According to r2SCAN, 2H-Ag (0001) (4.7 Å thick layer) has a N(E) within ~0.2 eV of E<sub>F</sub> of 0.278 states/eV per atom.
At the r2SCAN level, InAlAs<sub>2</sub> (10-10) (space group P-3m1) (13.3 Å thick layer) shows a N(E) within ~0.2 eV of E<sub>F</sub> of 0.397 states/eV per atom.
According to PBE+D3(BJ), CaAlAs (space group P3m1) has a N(E) within ~0.2 eV of E<sub>F</sub> of 0.100 states/eV per atom.
At the PBEsol level, rutile-type CrO<sub>2</sub> (100) (6.6 Å thick layer) shows a N(E) within ~0.2 eV of E<sub>F</sub> of 0.412 states/eV per atom, a DOS spin polarization near E<sub>F</sub> of 99.64 % and a maximum spin magnetic moment on a single atom of 2.319 μ_B.
At the PBEsol level, a thin film exposing the (010) face of PdAuSn<sub>8</sub> (ca. 12 Å thick, in the ordered crystal's own setting, outermost Sn sites occupied by In) (remark: doubtful) shows a N(E) within ~0.2 eV of E<sub>F</sub> of 0.421 states/eV per atom.
At the rev-vdW-DF2 level, IrCuAl<sub>2</sub> (110) (space group Cmme) (10.8 Å thick layer) shows a N(E) within ~0.2 eV of E<sub>F</sub> of 0.312 states/eV per atom.
At the PBEsol level, a thin film exposing the (0001) face of Zr (around 13 Å in thickness) shows a N(E) within ~0.2 eV of E<sub>F</sub> of 1.252 states/eV per atom.
According to PBEsol, AuTlSe<sub>2</sub> (space group I-4m2) has a N(E) within ~0.2 eV of E<sub>F</sub> of 0.701 states/eV per atom and a mean Fermi speed of 4.351 10⁵ m/s.